DFT results

[HSE06 on r²SCAN geometries] a-In-Zn-O (cation ratio In:Zn = 2:1), O atom (bonded to 4 Zn; 3.18 Å from the defect) at an O vacancy (charge 0; the missing O was bonded to 3 In and 1 Zn; nearest metals Zn at 1.8 Å, In at 1.8 Å, In at 2.5 Å, In at 2.7 Å and Zn at 3.8 Å) (remark: such values missed their lab check; a learned potential made the glass): C_Q (e²qQ/h) of ¹⁷O = 1.16 MHz
[r2SCAN meta-GGA] NiSi₂ in Fm3̄m, Na impurity, element-rich limits at μi = μi(pure element) or where a vacancy formation energy reaches zero, other compounds neglected (remark: not checked against measurements): equilibrium activation energy for diffusion by the interstitial mechanism, relative to its most stable site (Ni-rich limit) = 5.09 eV, equilibrium activation energy for diffusion by the interstitial mechanism, relative to its most stable site (Si-rich limit) = 4.92 eV
[harmonic transition-state theory on r²SCAN+rVV10//rev-vdW-DF2] the reaction Cu(hfac)(cod)* → Cu(CF3C(O)CC(CF3)O)(cod)* + H* on Al/Cu-terminated θ-CuAl2(101), cod: 1,5-cyclooctadiene, hfac: hexafluoroacetylacetonate (remark: the same calculation in rev-vdW-DF2 missed its lab check on barriers; the surface itself rearranges; the barrier may be too low, as DFT didn't follow the whole path; a much lower path may exist; it probably has a faster way to split): log10 of the forward rate constant in s⁻¹ at 200 °C = -7.9, log10 of the forward rate constant in s⁻¹ at 300 °C = -4.0, log10 of the forward rate constant in s⁻¹ at 400 °C = -1.3, log10 of the reverse rate constant in s⁻¹ at 300 °C, per site at unit coverages = 1.7, log10 of the reaction probability per gas-surface collision at 300 °C = 0.0
[r²SCAN ΔSCF] low-density non-crystalline InGaZnO₄ (mass density 5.24 g/cm³), Zn atom (neighbours O at 1.94, 1.95, 2.08 and 2.08 Å; nearest metal Zn at 3.09 Å; 2.57 Å from the defect) at interstitial H (charge +1; as a hydroxyl; nearest metals Zn at 2.5 Å, Zn at 2.6 Å, Ga at 3.3 Å, Zn at 3.4 Å and In at 3.4 Å) (remark: not checked against measurements; a learned potential made the glass; includes a lasting rearrangement of the glass; without the cell's charged background, about 0.2 eV higher per unit of positive charge): EB(Zn 2p) − ⟨EB(Zn 2p, defect-free film)⟩ = 0.16 eV
[DFT-LDA] polar orthorhombic (Pca21) ZrO₂ with Sn on 6.25% of the cation sites, (111) epitaxial film, -2% biaxial strain, alloy modeled by one Zr₃₀Sn₂O₆₄ SQS, polarization reversal of 32 formula units along the lowest path found without constraints (remark: not checked against measurements): ΔEsw (switching barrier) = 23.9 meV per formula unit
[harmonic transition-state theory on RPBE//rev-vdW-DF2] HI(a) → H(a) + I(a) dissociation step on the Si-terminated CoSi₂(111) facet (remark: probably too high; no saddle, as the path falls straight to the products): log10 of the forward rate constant in s⁻¹ at 200 °C = 12.7, log10 of the forward rate constant in s⁻¹ at 300 °C = 12.9, log10 of the forward rate constant in s⁻¹ at 400 °C = 13.0, log10 of the reverse rate constant in s⁻¹ at 300 °C, per site at unit coverages = 2.7, log10 of the reaction probability per gas-surface collision at 300 °C = -2.5
[r²SCAN+rVV10] SiO₂(101) (α-cristobalite, 4.9 single silanols/nm²), loss peak (mostly the antisymmetric C-H stretch of CH3 bonded to N; the higher in wavenumber of 2 such) in the infrared difference spectrum (after less before, reacting groups only, field normal to the surface, 20 cm-1 line width) of the step O-Hf(C5H5)(NMe2)(OH)* + H2O → O-Hf(C5H5)(OH)2* + HNMe2 (earlier: HfCp(NMe2)3 binds at O-H and loses NMe2 as HNMe2, then H2O replaces the grafted group's NMe2 with OH, releasing HNMe2), computational cell 1.6 nm² in area (remark: not checked against measurements; the product may have lower forms): integrated IR intensity of a single line as high as the loss peak, per cell = 2.0 km/mol
[HSE06 (relaxed in HSE06)] fluorine substituting for oxygen in amorphous indium gallium zinc oxide (In:Ga:Zn = 1:1:2), O site coordinated by two In (2.04, 2.17 Å) and two Zn (2.07, 2.10 Å) in the pristine host (remark: a learned potential made the glass; not checked against measurements; one site in one model): O vacancy filling energy relative to ½F₂ (q = 0 empty, q = +1 filled, EF at the CBM, negative if exothermic) = -3.86 eV